Calculated properties

Task: estimate the PBE result for ordered Hf0.5Zr0.5N (110) (P4/mmm, no. 123) (6.8 Å thick film).
Answer: work function 2.30 eV